Simulation summary

Task: estimate the PBEsol on HSE06 geometries result for Mg_Ga–Mg_Ga in GaN (charge -1, spin 1/2, about Cs symmetry, nucleus: Ga with 4 N at 1.93 to 1.96 Å, 4.96 Å from the atom with the most spin, mean of 2 alike).
Answer: nuclear quadrupole coupling constant (NQCC) of gallium-69 -6.27 MHz and Voronoi atomic spin population ρ 0.002 electrons